Computed values

Q: What does HSE06@PBE give for N2 Si1 Zn1 (space group R-3m)?
A: The calculated Eg^dir is 4.275 eV.

Q: What does PET-OMat-S (machine-learned potential) give for CaLaPd2As2 (space group P-3m1) (+2.4% uniaxial strain along [11-20])?
A: The ΔE vs. the undeformed cell is 3.314 meV atom⁻¹ and the longitudinal stress in uniaxial tension (+) or compression (−) is 2.070 GPa.

Q: What does PET-OMat-S (machine-learned potential) give for Ga2 In1 Pd2 Sc1 (space group P-3m1)?
A: The bulk modulus K is 89 GPa.

Q: What does DFT-LDA give for Cu2MnSnSSe3 (space group Cm)?
A: The mean density of states in a window of roughly ±0.2 eV centred on EF is 0.159 states/eV per atom, the spin polarisation near the Fermi level is 19.96 % and the highest spin moment of any atom is 4.032 Bohr magnetons.